Relaxed structures from a DFT study of Al substituting for Si at the coincidence interface of Si-terminated NiSi2(111) with N-terminated TiN(111)

They can include metastable forms and reference structures, such as a clean host or a free molecule. Learned potentials proposed many of the starting structures, and made any amorphous part.

A slab (N48Ni36Si72Ti36), relaxed in r2SCAN with the first 45 atoms held:
192
Lattice="9.52 3.2978 0 -7.616 6.5957 0 0 0 37.05" pbc="T T F"
Ti 0.306 1.656 12.431
Ti 2.287 3.661 12.417
Ti -0.454 4.377 12.404
Ti -3.348 4.911 12.533
Ti 3.202 8.759 12.548
Ti -2.504 2.222 12.554
Ti 5.094 3.204 12.62
Ti 4.212 5.913 12.556
Ti 1.45 6.527 12.563
Ti -1.447 7.036 12.591
Ti -4.405 7.54 12.559
Ti 0.417 9.352 12.62
N 1.895 2.041 13.598
N -0.888 2.814 13.59
N 1.159 4.834 13.589
N 6.697 3.858 13.659
N -1.688 5.34 13.724
N 0.177 7.631 13.656
N -2.803 8.081 13.655
N 0.099 0.089 13.759
N -3.789 3.319 13.809
N 3.753 4.257 13.755
N -4.71 5.871 13.808
N 3.059 7.093 13.819
Si -4.98 4.329 14.694
Si 1.004 1.163 14.906
Si -1.187 4.036 14.895
Si 2.369 4.491 14.895
Si 6.536 4.207 15.338
Si 0.58 7.601 15.334
Si -3.011 7.752 15.336
Ni -3.132 3.182 15.876
Ni -4.908 6.486 15.88
Ni 2.627 6.594 15.879
Ni 0.74 3.223 16.095
Ni 8.427 3.162 16.114
Ni 4.562 3.312 16.117
Ni -1.251 6.493 16.138
Si -1.142 2.089 16.631
Si 2.664 2.154 16.641
Si 0.696 5.419 16.644
Si -3.08 5.336 16.718
Si 4.481 5.473 16.72
Si -1.163 8.72 16.693
Si 2.723 8.744 16.725
N 1.996 2.124 6.501
N -0.874 2.677 6.5
N -3.728 3.229 6.519
N 6.744 3.775 6.528
N 3.9 4.328 6.516
N 1.041 4.887 6.5
N -1.82 5.434 6.512
N -4.672 5.974 6.518
N 2.944 7.082 6.52
N 0.085 7.636 6.527
N -2.762 8.175 6.526
N 1.986 9.821 6.516
Ti -1.184 1.029 7.331
Ti 3.579 2.681 7.33
Ti 0.721 3.23 7.297
Ti -2.134 3.782 7.318
Ti -4.991 4.33 7.335
Ti 5.485 4.878 7.342
Ti 2.626 5.426 7.323
Ti -0.233 5.98 7.326
Ti -3.09 6.533 7.337
Ti -5.947 7.078 7.322
Ti 1.67 8.173 7.343
Ti -1.183 8.726 7.362
N 0.393 1.575 8.839
N 2.318 3.772 8.839
N -0.547 4.34 8.835
N 5.162 3.218 8.886
N -3.403 4.881 8.879
N -6.265 5.43 8.883
N 7.048 5.429 8.867
N 4.211 5.973 8.883
N 1.366 6.543 8.866
N -1.489 7.083 8.881
N -4.349 7.61 8.866
N 0.394 9.285 8.886
Ti 1.992 2.111 9.978
Ti -0.881 2.685 9.973
Ti 3.898 4.327 10.013
Ti 1.054 4.89 9.973
Ti -1.818 5.434 9.998
Ti -4.673 5.966 10.036
Ti -7.534 6.525 10.014
Ti 5.785 6.53 10.035
Ti 2.951 7.086 10.043
Ti 6.732 3.783 10.067
Ti 0.102 7.642 10.062
Ti -2.766 8.16 10.06
N 0.719 3.228 11.178
N -2.138 3.797 11.239
N 2.64 5.42 11.249
N -5.958 7.066 11.249
N 3.586 2.629 11.268
N -4.992 4.329 11.297
N 8.289 4.347 11.269
N 5.463 4.866 11.301
N -0.192 6.013 11.259
N -3.068 6.52 11.29
N 1.669 8.198 11.301
N -1.183 8.73 11.346
Si -3.103 3.208 18.185
Si -4.944 6.49 18.188
Si 2.652 6.559 18.19
Si 0.747 3.219 18.308
Si 8.409 3.228 18.322
Si 4.516 3.27 18.325
Si -1.186 6.47 18.339
Ni -1.196 2.14 19.034
Ni 2.657 2.074 19.046
Ni 0.775 5.444 19.04
Ni -1.169 8.722 19.025
Ni -3.092 5.377 19.084
Ni 4.526 5.461 19.089
Ni 2.682 8.723 19.093
Si 0.731 1.035 19.807
Si -1.152 4.327 19.801
Si 2.643 4.303 19.794
Si 6.439 4.333 19.799
Si -3.064 7.591 19.815
Si 0.749 7.629 19.805
Si -4.977 4.326 19.864
Si -1.162 2.138 21.369
Si 2.654 2.1 21.379
Si -3.088 5.402 21.393
Si 0.752 5.419 21.367
Si 4.558 5.441 21.394
Si -1.168 8.719 21.37
Si 2.647 8.721 21.398
Ni 0.731 1.034 22.143
Ni -1.155 4.339 22.127
Ni 2.66 4.298 22.119
Ni 6.471 4.333 22.123
Ni 0.722 7.615 22.13
Ni -4.986 4.33 22.193
Ni -3.059 7.595 22.151
Si -3.053 3.228 22.919
Si 0.726 3.226 22.917
Si 4.593 3.22 22.89
Si 8.357 3.224 22.919
Si 2.626 6.509 22.901
Si -4.998 6.54 22.953
Si -1.165 6.496 22.972
Si 2.675 4.299 24.457
Si -5.006 4.35 24.5
Si 6.559 4.374 24.528
Si -3.07 7.598 24.49
Si 0.715 7.575 24.467
Si 0.658 1.078 24.573
Si -1.17 4.266 24.555
Ni 8.365 3.123 25.185
Ni 4.635 3.207 25.154
Ni -3.127 3.279 25.179
Ni 0.777 3.278 25.186
Ni 2.612 6.493 25.185
Ni -5.006 6.549 25.261
Ni -1.187 6.507 25.295
Si 2.676 2.172 25.917
Si 4.545 5.396 25.914
Si 2.653 8.671 26.019
Si -3.122 5.44 26.06
Si 0.725 5.407 26.057
Si -1.139 8.709 26.077
Ni -1.169 2.101 26.469
Si 0.671 3.138 27.549
Si -3.06 3.245 27.482
Si 4.622 3.188 27.521
Si 8.441 3.264 27.458
Si 2.634 6.441 27.546
Si -5.051 6.564 27.715
Si -1.176 6.565 27.656
Ni 2.708 2.225 28.113
Ni 4.551 5.367 28.119
Ni -3.096 5.456 28.345
Ni 2.633 8.571 28.285
Ni 0.732 5.321 28.356
Ni -1.076 8.791 28.436
Ni 0.628 1.08 28.824
Si -1.306 2.183 28.877
Si 0.774 7.423 29.07
Si 4.563 7.499 29.096
Si -1.214 4.494 29.178
Si -3.128 7.691 29.196
Si 2.662 4.322 29.273
Si 6.185 4.3 29.42
Si 8.605 3.008 29.974
Si 2.399 1.979 30.341
Si 4.42 5.479 30.547

A slab (AlN48Ni36Si71Ti36), relaxed in r2SCAN with the first 45 atoms held:
192
Lattice="9.52 3.2978 0 -7.616 6.5957 0 0 0 37.05" pbc="T T F"
Ti 0.306 1.656 12.431
Ti 2.287 3.661 12.417
Ti -0.454 4.377 12.404
Ti -3.348 4.911 12.533
Ti 3.202 8.759 12.548
Ti -2.504 2.222 12.554
Ti 5.094 3.204 12.62
Ti 4.212 5.913 12.556
Ti 1.45 6.527 12.563
Ti -1.447 7.036 12.591
Ti -4.405 7.54 12.559
Ti 0.417 9.352 12.62
N 1.895 2.041 13.598
N -0.888 2.814 13.59
N 1.159 4.834 13.589
N 6.697 3.858 13.659
N -1.688 5.34 13.724
N 0.177 7.631 13.656
N -2.803 8.081 13.655
N 0.099 0.089 13.759
N -3.789 3.319 13.809
N 3.753 4.257 13.755
N -4.71 5.871 13.808
N 3.059 7.093 13.819
Si -4.98 4.329 14.694
Si 1.004 1.163 14.906
Si -1.187 4.036 14.895
Si 2.369 4.491 14.895
Si 6.536 4.207 15.338
Si 0.58 7.601 15.334
Si -3.011 7.752 15.336
Ni -3.132 3.182 15.876
Ni -4.908 6.486 15.88
Ni 2.627 6.594 15.879
Ni 0.74 3.223 16.095
Ni 8.427 3.162 16.114
Ni 4.562 3.312 16.117
Ni -1.251 6.493 16.138
Si -1.142 2.089 16.631
Si 2.664 2.154 16.641
Si 0.696 5.419 16.644
Si -3.08 5.336 16.718
Si 4.481 5.473 16.72
Si -1.163 8.72 16.693
Si 2.723 8.744 16.725
N 1.996 2.124 6.501
N -0.874 2.677 6.5
N -3.728 3.229 6.519
N 6.744 3.774 6.528
N 3.9 4.328 6.516
N 1.041 4.886 6.5
N -1.819 5.434 6.512
N -4.672 5.974 6.518
N 2.944 7.082 6.52
N 0.085 7.636 6.527
N -2.762 8.175 6.526
N 1.986 9.821 6.516
Ti -1.184 1.028 7.331
Ti 3.579 2.681 7.33
Ti 0.721 3.23 7.298
Ti -2.134 3.782 7.318
Ti -4.991 4.329 7.335
Ti 5.485 4.878 7.342
Ti 2.627 5.426 7.323
Ti -0.233 5.98 7.326
Ti -3.09 6.533 7.337
Ti -5.946 7.078 7.322
Ti 1.67 8.173 7.342
Ti -1.183 8.726 7.362
N 0.393 1.575 8.839
N 2.318 3.772 8.839
N -0.547 4.34 8.835
N 5.162 3.218 8.886
N -3.403 4.881 8.879
N -6.265 5.429 8.883
N 7.048 5.429 8.867
N 4.211 5.973 8.883
N 1.366 6.543 8.866
N -1.489 7.083 8.881
N -4.349 7.61 8.866
N 0.394 9.285 8.886
Ti 1.992 2.112 9.978
Ti -0.881 2.685 9.974
Ti 3.898 4.327 10.014
Ti 1.054 4.89 9.973
Ti -1.818 5.434 9.998
Ti -4.673 5.966 10.036
Ti -7.534 6.525 10.014
Ti 5.786 6.53 10.035
Ti 2.951 7.086 10.043
Ti 6.732 3.783 10.067
Ti 0.102 7.642 10.062
Ti -2.766 8.16 10.06
N 0.719 3.228 11.178
N -2.138 3.797 11.239
N 2.64 5.42 11.249
N -5.958 7.066 11.249
N 3.586 2.629 11.268
N -4.992 4.328 11.297
N 8.289 4.347 11.269
N 5.463 4.866 11.301
N -0.192 6.013 11.259
N -3.068 6.52 11.29
N 1.669 8.198 11.3
N -1.183 8.73 11.346
Si -3.103 3.204 18.185
Si -4.939 6.487 18.189
Si 2.657 6.556 18.191
Si 0.745 3.215 18.309
Si 8.415 3.224 18.322
Si 4.521 3.264 18.324
Si -1.182 6.468 18.338
Ni -1.201 2.134 19.036
Ni 2.658 2.072 19.041
Ni 0.779 5.442 19.034
Ni -1.161 8.72 19.021
Ni -3.085 5.371 19.086
Ni 4.53 5.454 19.091
Ni 2.69 8.722 19.096
Si 0.731 1.036 19.808
Si -1.143 4.32 19.801
Si 2.645 4.301 19.795
Si 6.44 4.325 19.812
Si -3.057 7.591 19.805
Si 0.755 7.626 19.801
Si -4.969 4.318 19.863
Si -1.173 2.125 21.373
Si 2.657 2.101 21.373
Si -3.074 5.394 21.393
Si 0.759 5.414 21.363
Si 4.561 5.432 21.397
Si -1.159 8.714 21.367
Si 2.653 8.72 21.401
Ni 0.727 1.042 22.142
Ni -1.137 4.325 22.126
Ni 2.659 4.298 22.12
Ni 6.46 4.313 22.149
Ni -3.048 7.595 22.129
Ni 0.731 7.608 22.126
Ni -4.974 4.321 22.189
Si -3.038 3.216 22.917
Si 0.74 3.223 22.95
Si 4.575 3.206 22.912
Si 8.362 3.216 22.929
Si -4.99 6.541 22.915
Si 2.634 6.506 22.903
Si -1.16 6.488 22.953
Si -1.137 4.247 24.546
Si -4.978 4.338 24.487
Si 2.675 4.31 24.462
Si -3.054 7.604 24.464
Si 0.717 7.57 24.463
Si 0.651 1.085 24.569
Si 6.548 4.336 24.554
Ni 8.369 3.106 25.201
Ni -3.086 3.248 25.179
Ni 4.582 3.189 25.195
Ni 0.811 3.284 25.247
Ni 2.63 6.511 25.194
Ni -4.981 6.561 25.187
Ni -1.183 6.486 25.267
Si 4.555 5.4 25.894
Si 2.659 2.149 26.036
Si -3.09 5.405 26.027
Si -1.17 8.694 26.04
Si 2.676 8.692 26.015
Si 0.741 5.44 26.066
Ni -1.122 2.055 26.538
Si -3.026 3.173 27.486
Si 8.386 3.16 27.505
Si -4.951 6.552 27.469
Si 0.657 3.216 27.608
Si 4.522 3.169 27.569
Si 2.643 6.486 27.561
Si -1.195 6.552 27.639
Ni 4.557 5.37 28.077
Ni 2.623 2.161 28.334
Ni -3.091 5.359 28.301
Ni 2.795 8.62 28.306
Ni -1.135 8.766 28.337
Ni 0.717 5.436 28.369
Ni 0.43 1.112 28.532
Si -1.394 2.138 29.04
Si 2.686 4.373 29.097
Si 4.622 7.43 29.134
Si 0.777 7.659 29.089
Si -1.19 4.487 29.18
Al -3.053 7.618 29.173
Si 6.107 4.225 29.388
Si -5.474 6.952 29.907
Si 1.816 9.565 30.339
Si 4.368 5.409 30.528

A slab (N48Ni36Si72Ti36), relaxed in r2SCAN with the first 45 atoms held:
192
Lattice="9.52 3.2978 0 -7.616 6.5957 0 0 0 37.05" pbc="T T F"
Ti 0.306 1.656 12.431
Ti 2.287 3.661 12.417
Ti -0.454 4.377 12.404
Ti -3.348 4.911 12.533
Ti 3.202 8.759 12.548
Ti -2.504 2.222 12.554
Ti 5.094 3.204 12.62
Ti 4.212 5.913 12.556
Ti 1.45 6.527 12.563
Ti -1.447 7.036 12.591
Ti -4.405 7.54 12.559
Ti 0.417 9.352 12.62
N 1.895 2.041 13.598
N -0.888 2.814 13.59
N 1.159 4.834 13.589
N 6.697 3.858 13.659
N -1.688 5.34 13.724
N 0.177 7.631 13.656
N -2.803 8.081 13.655
N 0.099 0.089 13.759
N -3.789 3.319 13.809
N 3.753 4.257 13.755
N -4.71 5.871 13.808
N 3.059 7.093 13.819
Si -4.98 4.329 14.694
Si 1.004 1.163 14.906
Si -1.187 4.036 14.895
Si 2.369 4.491 14.895
Si 6.536 4.207 15.338
Si 0.58 7.601 15.334
Si -3.011 7.752 15.336
Ni -3.132 3.182 15.876
Ni -4.908 6.486 15.88
Ni 2.627 6.594 15.879
Ni 0.74 3.223 16.095
Ni 8.427 3.162 16.114
Ni 4.562 3.312 16.117
Ni -1.251 6.493 16.138
Si -1.142 2.089 16.631
Si 2.664 2.154 16.641
Si 0.696 5.419 16.644
Si -3.08 5.336 16.718
Si 4.481 5.473 16.72
Si -1.163 8.72 16.693
Si 2.723 8.744 16.725
N 1.996 2.124 6.501
N -0.874 2.677 6.5
N -3.728 3.228 6.519
N 6.744 3.774 6.528
N 3.9 4.327 6.516
N 1.041 4.886 6.5
N -1.82 5.434 6.512
N -4.672 5.973 6.518
N 2.944 7.082 6.52
N 0.085 7.636 6.527
N -2.762 8.175 6.526
N 1.986 9.821 6.516
Ti -1.184 1.028 7.331
Ti 3.579 2.681 7.33
Ti 0.721 3.23 7.298
Ti -2.134 3.781 7.318
Ti -4.992 4.329 7.335
Ti 5.485 4.877 7.342
Ti 2.626 5.426 7.323
Ti -0.233 5.979 7.326
Ti -3.09 6.532 7.337
Ti -5.947 7.077 7.322
Ti 1.67 8.172 7.343
Ti -1.183 8.726 7.362
N 0.393 1.575 8.839
N 2.318 3.772 8.839
N -0.547 4.34 8.835
N 5.162 3.218 8.886
N -3.403 4.881 8.879
N -6.265 5.429 8.883
N 7.048 5.429 8.867
N 4.211 5.973 8.883
N 1.366 6.542 8.866
N -1.489 7.082 8.881
N -4.349 7.61 8.866
N 0.394 9.285 8.886
Ti 1.992 2.111 9.978
Ti -0.881 2.685 9.974
Ti 3.898 4.326 10.014
Ti 1.054 4.89 9.973
Ti -1.818 5.434 9.998
Ti -4.673 5.966 10.036
Ti -7.534 6.525 10.014
Ti 5.785 6.53 10.035
Ti 2.951 7.086 10.043
Ti 6.732 3.783 10.067
Ti 0.102 7.641 10.062
Ti -2.767 8.159 10.06
N 0.719 3.228 11.178
N -2.138 3.797 11.239
N 2.64 5.42 11.249
N -5.958 7.066 11.249
N 3.586 2.629 11.268
N -4.992 4.328 11.297
N 8.289 4.347 11.269
N 5.463 4.866 11.301
N -0.192 6.013 11.259
N -3.068 6.52 11.29
N 1.669 8.198 11.3
N -1.183 8.729 11.346
Si -3.107 3.207 18.184
Si -4.942 6.488 18.189
Si 2.652 6.559 18.191
Si 0.739 3.219 18.309
Si 8.411 3.228 18.322
Si 4.516 3.268 18.324
Si -1.185 6.473 18.339
Ni -1.207 2.139 19.037
Ni 2.652 2.074 19.036
Ni 0.774 5.446 19.037
Ni -1.166 8.726 19.02
Ni -3.088 5.375 19.086
Ni 4.525 5.458 19.089
Ni 2.685 8.725 19.098
Si 0.725 1.04 19.808
Si -1.148 4.324 19.805
Si 2.64 4.303 19.794
Si 6.435 4.33 19.813
Si -3.062 7.595 19.802
Si 0.75 7.631 19.803
Si -4.973 4.322 19.862
Si -1.182 2.133 21.375
Si 2.647 2.104 21.368
Si -3.078 5.399 21.392
Si 0.753 5.419 21.365
Si 4.552 5.438 21.395
Si -1.165 8.724 21.366
Si 2.645 8.725 21.402
Ni 0.715 1.047 22.144
Ni -1.143 4.331 22.135
Ni 2.652 4.297 22.119
Ni -3.055 7.604 22.123
Ni 0.721 7.617 22.13
Ni -4.978 4.326 22.189
Ni 6.449 4.324 22.151
Si -3.045 3.225 22.929
Si 4.569 3.211 22.917
Si 8.349 3.225 22.933
Si -4.997 6.549 22.904
Si 2.627 6.508 22.89
Si 0.733 3.226 22.957
Si -1.171 6.495 22.955
Si -4.988 4.343 24.484
Si 2.663 4.308 24.457
Si -3.063 7.615 24.453
Si 0.703 7.578 24.465
Si 0.634 1.091 24.569
Si -1.146 4.252 24.555
Si 6.535 4.354 24.554
Ni 8.348 3.122 25.209
Ni 4.576 3.194 25.205
Ni -3.097 3.263 25.2
Ni 2.615 6.504 25.172
Ni -4.992 6.575 25.172
Ni 0.802 3.281 25.263
Ni -1.202 6.496 25.274
Si 4.543 5.414 25.896
Si 2.654 2.161 26.037
Si -3.113 5.419 26.041
Si 2.655 8.687 25.974
Si 0.728 5.438 26.057
Si -1.172 8.702 26.052
Ni -1.127 2.069 26.573
Si -4.998 6.577 27.43
Si -3.02 3.214 27.518
Si 8.399 3.177 27.527
Si 2.625 6.467 27.535
Si 0.684 3.187 27.637
Si 4.539 3.197 27.556
Si -1.204 6.56 27.624
Ni 4.56 5.399 28.085
Ni 2.76 8.586 28.241
Ni 2.693 2.141 28.348
Ni -3.133 5.439 28.348
Ni 0.698 5.432 28.36
Ni -1.148 8.769 28.366
Ni 0.51 1.065 28.607
Si -1.333 2.13 29.049
Si 2.68 4.382 29.104
Si 0.78 7.65 29.082
Si -3.026 7.667 29.107
Si -1.206 4.481 29.166
Si 4.581 7.45 29.17
Si 6.135 4.283 29.37
Si -5.283 6.713 29.892
Si 1.906 9.478 30.338
Si 4.365 5.413 30.54

A slab (AlN48Ni36Si71Ti36), relaxed in r2SCAN with the first 45 atoms held:
192
Lattice="9.52 3.2978 0 -7.616 6.5957 0 0 0 37.05" pbc="T T F"
Ti 0.306 1.656 12.431
Ti 2.287 3.661 12.417
Ti -0.454 4.377 12.404
Ti -3.348 4.911 12.533
Ti 3.202 8.759 12.548
Ti -2.504 2.222 12.554
Ti 5.094 3.204 12.62
Ti 4.212 5.913 12.556
Ti 1.45 6.527 12.563
Ti -1.447 7.036 12.591
Ti -4.405 7.54 12.559
Ti 0.417 9.352 12.62
N 1.895 2.041 13.598
N -0.888 2.814 13.59
N 1.159 4.834 13.589
N 6.697 3.858 13.659
N -1.688 5.34 13.724
N 0.177 7.631 13.656
N -2.803 8.081 13.655
N 0.099 0.089 13.759
N -3.789 3.319 13.809
N 3.753 4.257 13.755
N -4.71 5.871 13.808
N 3.059 7.093 13.819
Si -4.98 4.329 14.694
Si 1.004 1.163 14.906
Si -1.187 4.036 14.895
Si 2.369 4.491 14.895
Si 6.536 4.207 15.338
Si 0.58 7.601 15.334
Si -3.011 7.752 15.336
Ni -3.132 3.182 15.876
Ni -4.908 6.486 15.88
Ni 2.627 6.594 15.879
Ni 0.74 3.223 16.095
Ni 8.427 3.162 16.114
Ni 4.562 3.312 16.117
Ni -1.251 6.493 16.138
Si -1.142 2.089 16.631
Si 2.664 2.154 16.641
Si 0.696 5.419 16.644
Si -3.08 5.336 16.718
Si 4.481 5.473 16.72
Si -1.163 8.72 16.693
Si 2.723 8.744 16.725
N 1.996 2.124 6.501
N -0.874 2.677 6.5
N -3.728 3.229 6.519
N 6.744 3.775 6.528
N 3.9 4.328 6.516
N 1.041 4.886 6.5
N -1.82 5.434 6.512
N -4.672 5.974 6.518
N 2.944 7.082 6.52
N 0.085 7.636 6.527
N -2.762 8.175 6.526
N 1.985 9.821 6.516
Ti -1.184 1.028 7.331
Ti 3.578 2.681 7.33
Ti 0.72 3.23 7.298
Ti -2.134 3.782 7.318
Ti -4.992 4.329 7.335
Ti 5.485 4.878 7.342
Ti 2.626 5.426 7.323
Ti -0.233 5.98 7.326
Ti -3.09 6.533 7.337
Ti -5.947 7.078 7.322
Ti 1.67 8.173 7.342
Ti -1.184 8.726 7.362
N 0.393 1.575 8.839
N 2.318 3.772 8.839
N -0.547 4.34 8.835
N 5.162 3.218 8.886
N -3.403 4.881 8.879
N -6.265 5.43 8.883
N 7.048 5.429 8.867
N 4.211 5.973 8.883
N 1.366 6.543 8.866
N -1.489 7.083 8.881
N -4.349 7.61 8.866
N 0.394 9.285 8.886
Ti 1.992 2.112 9.978
Ti -0.881 2.685 9.974
Ti 3.898 4.327 10.013
Ti 1.054 4.89 9.973
Ti -1.818 5.434 9.998
Ti -4.674 5.966 10.036
Ti -7.534 6.525 10.014
Ti 5.785 6.53 10.035
Ti 2.951 7.086 10.043
Ti 6.732 3.783 10.067
Ti 0.102 7.642 10.061
Ti -2.767 8.16 10.06
N 0.719 3.228 11.178
N -2.138 3.797 11.239
N 2.64 5.42 11.249
N -5.958 7.066 11.249
N 3.586 2.629 11.268
N -4.992 4.328 11.297
N 8.289 4.347 11.269
N 5.463 4.866 11.301
N -0.192 6.013 11.258
N -3.068 6.52 11.29
N 1.669 8.198 11.3
N -1.183 8.73 11.346
Si -3.104 3.209 18.187
Si -4.942 6.487 18.189
Si 2.652 6.56 18.19
Si 0.742 3.218 18.308
Si 8.411 3.228 18.323
Si 4.516 3.27 18.324
Si -1.186 6.473 18.339
Ni -1.202 2.138 19.038
Ni 2.653 2.071 19.036
Ni 0.775 5.446 19.035
Ni -1.167 8.726 19.021
Ni -3.088 5.377 19.089
Ni 4.524 5.463 19.09
Ni 2.685 8.723 19.1
Si 0.728 1.036 19.812
Si -1.148 4.325 19.801
Si 2.641 4.301 19.786
Si 6.434 4.333 19.806
Si -3.062 7.596 19.808
Si 0.749 7.631 19.801
Si -4.972 4.326 19.869
Si -1.174 2.133 21.376
Si 2.649 2.095 21.37
Si -3.078 5.408 21.398
Si 0.755 5.42 21.362
Si 4.551 5.444 21.395
Si -1.164 8.728 21.368
Si 2.649 8.724 21.407
Ni -1.143 4.336 22.125
Ni 2.653 4.288 22.101
Ni 6.451 4.332 22.135
Ni -3.051 7.61 22.135
Ni 0.723 7.617 22.127
Ni 0.72 1.037 22.151
Ni -4.974 4.336 22.203
Si -3.038 3.226 22.928
Si 0.734 3.224 22.941
Si 4.576 3.223 22.916
Si 8.343 3.226 22.928
Si 2.63 6.499 22.874
Si -4.989 6.558 22.938
Si -1.166 6.5 22.957
Si 2.664 4.297 24.447
Si -1.148 4.276 24.54
Si -4.978 4.358 24.505
Si 6.536 4.368 24.55
Si -3.053 7.629 24.479
Si 0.714 7.584 24.468
Si 0.64 1.081 24.584
Ni 2.623 6.48 25.138
Ni 8.333 3.13 25.198
Ni 4.592 3.223 25.201
Ni -3.081 3.274 25.191
Ni 0.786 3.276 25.228
Ni -4.972 6.592 25.222
Ni -1.185 6.509 25.267
Si 4.556 5.44 25.92
Si 2.651 8.686 25.908
Si 2.663 2.183 26.022
Si -3.094 5.435 26.05
Si 0.729 5.434 26.052
Si -1.168 8.71 26.076
Ni -1.129 2.036 26.532
Si -2.987 3.213 27.512
Si 2.589 6.472 27.518
Si 0.652 3.162 27.588
Si 8.378 3.194 27.559
Si 4.535 3.283 27.558
Si -5.008 6.627 27.59
Si -1.182 6.573 27.657
Ni 4.566 5.504 28.12
Ni 2.695 8.596 28.104
Ni 2.683 2.287 28.303
Ni -3.118 5.432 28.326
Ni 0.691 5.37 28.336
Ni -1.231 8.788 28.379
Ni 0.617 1.039 28.703
Si -1.294 2.107 28.987
Si 2.685 4.479 29.137
Si -1.218 4.477 29.161
Si -3.091 7.619 29.154
Si 4.538 7.608 29.241
Al 0.768 7.664 29.233
Si 6.149 4.296 29.354
Si 2.281 1.123 30.261
Si 2.735 9.001 30.379
Si 4.397 5.463 30.538
